Simulation summary

Task: estimate the r²SCAN+rVV10 result for Mo substituting for Zn in wurtzite ZnS (P63mc) (1 in 18) (remark: doubtful: it includes the strain energy of another functional's geometry).
Answer: substitution energy 3.77 eV

Task: estimate the r2SCAN result for Bi_Zr in ZrS (P4/nmm) (1 in 16).
Answer: substitution energy 3.69 eV

Q: What does HSE06 give for In_Mg in MgHgSi₂P₄ (I-4) (1 in 8) (remark: doubtful: it includes the strain energy of another functional's geometry)?
A: The substitution energy is 1.98 eV.

Q: What does r2SCAN give for Zn_Al (next to 4 As) in In₃Al₂As₄Sb (C2) (1 in 6)?
A: The substitution energy is 1.04 eV.

Task: estimate the HSE06 result for Ag_Rh (site 1 of 2) in NbRh (Pmma) (1 in 12).
Answer: substitution energy 2.14 eV

Task: estimate the SevenNet-l3i5 (machine-learned potential) result for Cd_Ag in K₂AgSb (Cmcm) (1 in 8).
Answer: substitution energy -0.04 eV

Q: What does MS0 give for Pb substituting for Al (site 2 of 2) in InAl4Te7 (Pmn21) (1 in 16) (remark: doubtful: it includes the strain energy of another functional's geometry)?
A: The substitution energy is 0.53 eV.

Task: estimate the HSE06 result for Co_Cu (7-fold site) in SrHfCu₄Al₂ (P-6m2) (1 in 16).
Answer: substitution energy 0.93 eV

Task: estimate the PET-OMAD-S (machine-learned potential) result for Li_Ag in Ta₈Ag (I4/mmm) (1 in 5).
Answer: substitution energy 0.55 eV

Q: What does MACE-MPA-0 (machine-learned potential) give for As substituting for In in alpha′-Ag3In (Pm-3m) (1 in 8)?
A: The substitution energy is 0.51 eV.

Q: What does SevenNet-l3i5 (machine-learned potential) give for Pt_In in In (I4/mmm) (1 in 32) (remark: doubtful: it relaxed to a cell whose proportions differ from the given one's by over 8%)?
A: The substitution energy is -1.17 eV.

Task: estimate the PBEsol result for Ni substituting for Co in CaRuCoSi2 (I-4m2) (1 in 5).
Answer: substitution energy -0.25 eV

Q: What does PET-OMat-S (machine-learned potential) give for Zn_Si (site 3 of 3) in Ca₂RhPt₃Si₄ (C222) (1 in 12)?
A: The substitution energy is 0.88 eV.

Task: estimate the r²SCAN+rVV10+SOC result for Y_Sc in Sc₂HfN₂ (R-3m) (1 in 14) (remark: doubtful: it includes the strain energy of another functional's geometry).
Answer: substitution energy 0.59 eV

Task: estimate the PBEsol result for Ta substituting for Mo (site 1 of 2) in SrCaMo2O8 (I-4m2) (1 in 8).
Answer: substitution energy 0.58 eV

Task: estimate the r²SCAN+SOC result for W_Ti (site 2 of 2) in Ti₃SnC (C2/m) (1 in 18) (remark: doubtful: it includes the strain energy of another functional's geometry).
Answer: substitution energy 1.76 eV